Simulation summary

tetragonal PtCs3O4(100) slab in I4/mmm, film thickness 10.1 Å by MACE-MPA-0 (machine-learned potential) => surface energy σ 0.41 J m-2
trigonal TlBaAs(11-20) slab in P3m1, film thickness 6.9 Å by PET-OMat-S (machine-learned potential) => surface energy σ 0.39 J m-2